Task: estimate the DFT (r2SCAN) result for Ca2CrN3 in C2/c, No. 15.
Answer: modulus of elasticity in shear 52 GPa and E 134 GPa

Q: What does DFT (r2SCAN) give for MgSiTeO6 in P312, No. 149?
A: The modulus of elasticity in shear is 89 GPa and the E is 222 GPa.